{"compound": "ZnAl3", "system": "slab model of the (110) surface, ~8 Å thick ({100} of the parent cubic lattice)", "method": "HSE06", "DOS within ~0.2 eV of EF [states/eV per atom]": 0.366}
{"compound": "USbS", "space_group": "P4/nmm", "method": "LDA", "DOS within ~0.2 eV of EF [states/eV per atom]": 1.969, "spin polarization near the Fermi level [%]": 81.34, "largest single-site spin moment (m_max) [μ_B]": 2.038}